{"formula": "Zn (10-10)/monolayer GaTe", "xc": "r²SCAN+rVV10", "change of vacuum level on adding the sheet [eV]": -0.153}
{"formula": "IrTe₂/monolayer α-In₂Se₃ (tetrahedral In down)", "xc": "r²SCAN+rVV10", "change of vacuum level on adding the sheet [eV]": 1.19}
{"formula": "Zn (10-10)/monolayer WSe₂", "xc": "r²SCAN+rVV10", "change of vacuum level on adding the sheet [eV]": -0.0263}